[HSE06] 4H-silicon carbide, F–Al complex (Fᵢ–Al_{Si}), 4H polytype, charge -1, spin 1/2, on the hexagonal site of Si, about C1 symmetry, nucleus: C with 3 Si at 1.83 to 1.90 Å, with the most spin (remark: this charge is never the stable one): ¹³C hyperfine A-tensor eigenvalue closest to zero = 0.45 MHz, A(¹³C) principal value (second largest in magnitude) = 0.48 MHz, largest-magnitude principal component of the carbon-13 HFC tensor = 173 MHz, core contribution to A_iso(¹³C) = -66.3 MHz